Calculated properties

Sc3Li4 (I4/mmm) was studied in BLYP, where its calculated band-gap energy equals 0.00 eV.
Within DFT-LDA, SrRu2SiP (I4mm) is found to have a calculated band-gap energy of 0.00 eV.
Within DFT-LDA, hexagonal CdGa2SiO6 (P-6m2, #187) (keeping the ZnGa2SiO6 lattice) is found to have a calculated band-gap energy of 0.00 eV.
Within v2-sregTM, monoclinic C6H4BCl3N2S (C2/m, #12) is found to have a calculated band-gap energy of 2.08 eV.